Simulation summary

| crystal | symmetry | theory | lowest optical phonon at the zone centre (negative if imaginary) [cm⁻¹] |
|---|---|---|---|
| trigonal ordered Cd₀.₅Zn₀.₅S | #156 | PBE+D4 | 50.54 |